We ran HSE06 ΔSCF on r2SCAN geometries on a hydroxyl's O at an O vacancy holding two H (charge +2) in amorphous In-Ga-Zn oxide (In:Ga:Zn = 3:1:1) (remark: a learned potential made the glass) and found that its 1σ scatter in ΔE_B(O 1s) over 4 sites is 0.66 eV. When the O atom (of those within 4 Å) whose 1s level changes most at an O vacancy holding one H (charge +1) in amorphous In-Ga oxide (In:Ga = 1:2) is calculated with LAK ΔSCF on r2SCAN geometries (remark: not checked against measurements; a learned potential made the glass; some sites include a lasting rearrangement of the glass), the 1σ scatter in ΔE_B(O 1s) over 6 sites is 0.37 eV. We ran LAK ΔSCF on r2SCAN geometries on the O atom (of those within 4 Å) whose 1s level changes most at an O vacancy (charge +2) in amorphous In-Zn oxide (In:Zn = 1:2) (remark: not checked against measurements; a learned potential made the glass; some sites aren't minima in HSE06; some sites include a lasting rearrangement of the glass) and found that its 1σ scatter in ΔE_B(O 1s) over 8 sites is 0.16 eV. We ran LAK ΔSCF on r2SCAN geometries on the O atom (of those within 4 Å) whose 1s level changes most at an O vacancy holding one H (charge +1) in amorphous In-Zn oxide (In:Zn = 1:5) (remark: not checked against measurements; a learned potential made the glass; some sites include a lasting rearrangement of the glass) and found that its 1σ scatter in ΔE_B(O 1s) over 6 sites is 0.49 eV. We ran HSE06 ΔSCF on r2SCAN geometries on the O atom (of those within 4 Å) whose 1s level changes most at an O vacancy holding one H (charge +1) in amorphous InGaZnO4 (remark: not checked against measurements; a learned potential made the glass; some sites aren't minima in HSE06; some sites include a lasting rearrangement of the glass) and found that its 1σ scatter in ΔE_B(O 1s) over 48 sites is 0.39 eV. We ran LAK ΔSCF on r2SCAN geometries on a hydroxyl's O at an O vacancy holding two H (charge +2) in amorphous indium gallium zinc oxide with an atomic ratio of In:Ga:Zn = 1:1:4 (remark: a learned potential made the glass) and found that its 1σ scatter in ΔE_B(O 1s) over 4 sites is 0.41 eV. When a hydroxyl's O at interstitial H (charge -1; with two electrons trapped on metals) in amorphous indium gallium zinc oxide with an atomic ratio of In:Ga:Zn = 2:3:1 is calculated with LAK ΔSCF on r2SCAN geometries (remark: a learned potential made the glass; some sites may ionize in a larger cell; some sites include a lasting rearrangement of the glass; most sites are probably less stable than at charge +1), the 1σ scatter in ΔE_B(O 1s) over 8 sites is 0.38 eV. When the O atom (of those within 4 Å) whose 1s level changes most at interstitial H (charge -1) in amorphous In-Zn oxide (In:Zn = 1:3) is calculated with LAK ΔSCF on r2SCAN geometries (remark: not checked against measurements; a learned potential made the glass; some sites include a lasting rearrangement of the glass; most sites probably have a lower form), the 1σ scatter in ΔE_B(O 1s) over 16 sites is 0.40 eV. When the O atom (of those within 4 Å) whose 1s level changes most at interstitial H (charge -1) in amorphous indium gallium zinc oxide with an atomic ratio of In:Ga:Zn = 4:1:1 is calculated with r2SCAN ΔSCF (remark: not checked against measurements; a learned potential made the glass; some sites aren't minima in HSE06; some sites include a lasting rearrangement of the glass; most sites probably have a lower form), the 1σ scatter in ΔE_B(O 1s) over 16 sites is 0.39 eV. We ran HSE06 ΔSCF on r2SCAN geometries on a hydroxyl's O at interstitial H (charge -1; with two electrons trapped on metals) in amorphous indium gallium zinc oxide with an atomic ratio of In:Ga:Zn = 5:1:6 (remark: a learned potential made the glass; most sites may ionize in a larger cell; some sites aren't minima in HSE06; most sites include a lasting rearrangement of the glass; most sites are probably less stable than at charge +1) and found that its 1σ scatter in ΔE_B(O 1s) over 16 sites is 0.61 eV. When a hydroxyl's O at interstitial H (charge +1) in amorphous InGaO_x (In/Ga = 3/1) is calculated with LAK ΔSCF on r2SCAN geometries (remark: a learned potential made the glass; some sites aren't minima in HSE06; some sites include a lasting rearrangement of the glass), the 1σ scatter in ΔE_B(O 1s) over 16 sites is 0.31 eV. When a hydroxyl's O at an O vacancy holding two H (charge +2) in amorphous indium gallium zinc oxide with an atomic ratio of In:Ga:Zn = 1:1:2 is calculated with HSE06 ΔSCF on r2SCAN geometries (remark: a learned potential made the glass; some sites include a lasting rearrangement of the glass), the 1σ scatter in ΔE_B(O 1s) over 5 sites is 0.32 eV. When the O atom (of those within 4 Å) whose 1s level changes most at an O vacancy holding one H (charge -1; with two electrons trapped on metals) in amorphous indium gallium zinc oxide with an atomic ratio of In:Ga:Zn = 2:1:3 is calculated with LAK ΔSCF on r2SCAN geometries (remark: not checked against measurements; a learned potential made the glass; some sites may ionize in a larger cell; some sites include a lasting rearrangement of the glass; most sites are probably less stable than at charge +1), the 1σ scatter in ΔE_B(O 1s) over 6 sites is 0.50 eV. When the O atom (of those within 4 Å) whose 1s level changes most at interstitial H (charge -1) in amorphous GaZnO_x (Ga/Zn = 1/5) is calculated with LAK ΔSCF on r2SCAN geometries (remark: not checked against measurements; a learned potential made the glass; some sites include a lasting rearrangement of the glass; most sites probably have a lower form), the 1σ scatter in ΔE_B(O 1s) over 8 sites is 0.56 eV. We ran LAK ΔSCF on r2SCAN geometries on the O atom (of those within 4 Å) whose 1s level changes most at an O vacancy (charge +2) in amorphous InZnO_x (In/Zn = 1/1) (remark: not checked against measurements; a learned potential made the glass; some sites aren't minima in HSE06; some sites include a lasting rearrangement of the glass) and found that its 1σ scatter in ΔE_B(O 1s) over 16 sites is 0.41 eV. When a hydroxyl's O at interstitial H (charge +1) in amorphous indium gallium zinc oxide with an atomic ratio of In:Ga:Zn = 3:1:2 is calculated with r2SCAN ΔSCF (remark: a learned potential made the glass; some sites aren't minima in HSE06; some sites include a lasting rearrangement of the glass), the 1σ scatter in ΔE_B(O 1s) over 22 sites is 0.35 eV. We ran HSE06 ΔSCF on r2SCAN geometries on a hydroxyl's O at interstitial H (charge +1) in amorphous GaZnO_x (Ga/Zn = 5/1) (remark: a learned potential made the glass; some sites include a lasting rearrangement of the glass) and found that its 1σ scatter in ΔE_B(O 1s) over 8 sites is 0.32 eV.